First-principles data

- Bi3Se2Te (P3m1), V_Se^{0} (site 3 of 4), 36-atom supercell, referenced to the pure elements: LDA formation energy 2.1 eV
- (110)-oriented PbSn4Te5 surface (I4/mmm), 12.9 Å thick: HSE06 theoretical smallest direct gap 0.964 eV